{"compound": "LiZnP (lithium zinc phosphide)", "system": "slab model of the (110) surface, about 8 Å thick", "method": "PBEsol+D3(BJ)", "valence band maximum below the vacuum level [eV]": 4.05}
{"compound": "wurtzite zinc sulfide (10-10)", "system": "13.1 Å film", "method": "r²SCAN", "valence band maximum below the vacuum level [eV]": 6.22, "observed": "ZnS (phase not stated): ionisation energy 7.5 eV"}
{"compound": "ScInN2", "space_group": "P4/mmm", "system": "(110) surface, 6.8 Å film", "method": "PBE0", "remark": "doubtful: the step to a band edge, which was taken from another method's bands, may not hold here", "valence band maximum below the vacuum level [eV]": 4.47}
{"compound": "Hf2 S8 Ti1 Zr1", "system": "2D form", "method": "HSE06", "valence band maximum below the vacuum level [eV]": 6.84}
{"compound": "diamond cubic silicon (001)", "space_group": "Fd-3m, #227", "system": "17.8 Å film, hydrogen-capped", "method": "optB86b-vdW", "valence band maximum below the vacuum level [eV]": 5.00}
{"compound": "In2 S1 Se1", "space_group": "P63mc, #186", "system": "2D form, 2 layers", "method": "PBE+D3(BJ)", "remark": "doubtful", "valence band maximum below the vacuum level [eV]": 6.04}
{"compound": "Mo1 S3 Se1 W1", "space_group": "Cm, #8", "system": "2D form, 2 layers", "method": "r²SCAN", "remark": "doubtful", "valence band maximum below the vacuum level [eV]": 4.95}
{"compound": "Mo3 S4 Se2", "space_group": "Cm, #8", "system": "2D form, 2 layers", "method": "LDA", "remark": "doubtful", "valence band maximum below the vacuum level [eV]": 5.81}